First-principles data

| compound | system | theory | remark | Ti 2p CLS vs. the same atom with the defect absent [eV] | ΔE<sub>B</sub>^initial(Ti 2p) vs. the same atom without the defect [eV] | Ti 2p chemical shift due to final-state effects, relative to the same atom in the defect-free system [eV] |
|---|---|---|---|---|---|---|
| amorphous HfO2 between TiN(001) electrodes with 5.2 more O per nm² | Ti atom (bonded to 1 O at 2.00 Å and 5 N at 2.07 to 2.21 Å; 2.5 Å from the defect's centre; in the electrode's outer plane) at interstitial H (2.4 Å into the amorphous HfO2 from the electrode's outer plane) in a stack | PBEsol ΔSCF on r²SCAN geometries | atoms' shifts narrowly missed their lab check; one small model of the interface; the stack has a lower, rebuilt form | 0.00 | 0.52 | -0.52 |